Simulation summary

formula & case & theory & remark & result \\
\hline
SiFI2 on the Co/Si-terminated (100) surface of CoSi & - & optB88-vdW//rev-vdW-DF2 & the same calculation in rev-vdW-DF2 missed its lab check; some starts fell apart, so it may be short-lived & formation energy relative to HF(g), SiH4(g), HI(g) and H2(g) -5.01 eV \\
AlH(Me-amd) adsorbed on the Al/Ni-terminated (110) surface of NiAl & Me-amd: N,N'-dimethylacetamidinate & optB88-vdW//rev-vdW-DF2 & the same calculation in rev-vdW-DF2 missed its lab check & formation energy ΔE_f with respect to solid aluminum and gaseous CH4, NH3 and H2 1.89 eV \\
Al(CH3) adsorbed on Ru(10-11) & - & rev-vdW-DF2 & this method missed its lab check & energy of formation from Al(s), CH4(g) and H2(g) -1.50 eV \\
SiCl2SiCl3(ads) on NbSi2(10-12) with Si termination & - & optB88-vdW//rev-vdW-DF2 & the same calculation in rev-vdW-DF2 missed its lab check & E_form (ref. HCl(g), SiH4(g), H2(g)) -5.34 eV \\
CCHCHCHCCH2CH2CO adsorbed on the Rh (211) facet & - & optB88-vdW//rev-vdW-DF2 & the same calculation in rev-vdW-DF2 missed its lab check & E_form (ref. CH4(g), H2O(g), H2(g)) 6.90 eV \\
Zn(Me-amd) adsorbed on Ir(111) & Me-amd: N,N'-dimethylacetamidinate & optB88-vdW//rev-vdW-DF2 & the same calculation in rev-vdW-DF2 missed its lab check; some starts fell apart, so it may be short-lived & formation energy ΔE_f with respect to solid zinc and gaseous CH4, NH3 and H2 2.29 eV \\
H_i near the a-HfO2/a-SiO2 interface & 0.8 Å into the amorphous SiO2 from interface 1, bonded to 1 O at charge +1, bonded to 1 Hf at charge -1, Fermi level at the VBM of amorphous HfO2, against H2 molecules & hybrid DFT (HSE06) & one site in one model; includes a wider rearrangement of the stack; not converged with the cell's size; not checked against measurements & ΔH_f (q = -1) 4.33 eV \\
SiCl2CH2CHCH2 adsorbed on Ni-terminated δ-Ni2Si(100) (axes b < a < c) & - & optB88-vdW//rev-vdW-DF2 & the same calculation in rev-vdW-DF2 missed its lab check & formation energy relative to CH4(g), SiH4(g), HCl(g) and H2(g) -1.25 eV \\
O interstitial in an amorphous In-Ga mixed oxide (In:Ga = 1:5 by moles of metal) & at a site where it rests at charge 0 as a peroxide ion, with O bonded to Ga at 1.97 Å, Ga at 2.01 Å, and O bonded to Ga at 1.95 Å, In at 2.23 Å, Fermi level at the conduction band minimum, against ½O2 & DFT (r2SCAN) & a learned potential made the glass; not checked against measurements, and a related check on crystals missed; a single hole may be bound too weakly; one site in one model & charged-state formation energy (q = -1) 0.25 eV \\
Cl on O's site in amorphous InGaZnO4 & at an O site originally bonded to Ga at 1.82 Å, In at 2.10 Å, In at 2.11 Å, Fermi level at the conduction band minimum, against ½Cl2 and ½O2 & DD-PBE0 & a learned potential made the glass; not checked against measurements; one site in one model & charged-state formation energy (q = +1) 1.54 eV; charged-state formation energy (q = -1) 2.33 eV \\
SiClF on MnP-type RhSi(011), Si-terminated, in the b < a < c axis setting & - & RPBE//rev-vdW-DF2 & the same calculation in rev-vdW-DF2 missed its lab check & formation energy relative to HF(g), SiH4(g), HCl(g) and H2(g) -2.40 eV \\
cyclo[C(CH)CCCHCH]* on Si-terminated IrSi(011) (lattice axes b < a < c) & - & optB88-vdW//rev-vdW-DF2 & the same calculation in rev-vdW-DF2 missed its lab check & formation energy (reference species: CH4(g), H2(g)) 7.36 eV \\
one F atom replacing one O atom in amorphous In-Ga-Zn oxide (In:Ga:Zn atomic ratio 1:4:1) & at an O site originally bonded to Ga at 1.81 Å, Ga at 1.93 Å, Ga at 1.94 Å, Fermi level at the conduction band minimum, against ½F2 and ½O2 & hybrid DFT (HSE06) & a learned potential made the glass; not checked against measurements; one site in one model & charged-state formation energy (q = +1) -0.24 eV \\
Rh(CO)2 on the Al/Rh-terminated (110) surface of RhAl & - & RPBE//rev-vdW-DF2 & the same calculation in rev-vdW-DF2 missed its lab check & formation energy ΔE_f with respect to solid rhodium and gaseous CH4, H2O and H2 2.83 eV \\
N on O's site in amorphous In-Ga oxide (In:Ga = 1:1) & at an O site originally bonded to Ga at 1.90 Å, Ga at 1.92 Å, In at 2.24 Å, Fermi level at the conduction band minimum, against ½N2 and ½O2 & HISS & a learned potential made the glass; not checked against measurements, and a related check on crystals missed; one site in one model; may include the glass's own relaxation & charged-state formation energy (q = -1) 3.25 eV \\
SiH2I adsorbed on Si-terminated tetragonal MoSi2(112) precovered with 16.9 Si per nm² & 1.24 nm² cell & r2SCAN+rVV10//rev-vdW-DF2 & the same calculation in rev-vdW-DF2 missed its lab check on clean surfaces; the surface itself rearranges; the layer rearranges into a lower form than its reference; the layer has a lower arrangement that the search missed & E_form (ref. SiH4(g), HI(g), H2(g)) -1.92 eV; change in adsorbate binding energy from the clean surface (positive = weakened, negative = strengthened) -0.09 eV \\